Computed values

formula	symmetry	functional	calculated band gap [eV]
ordered BeHg4Se3Te0.5S1.5	C2	DFT (r2SCAN)	0.00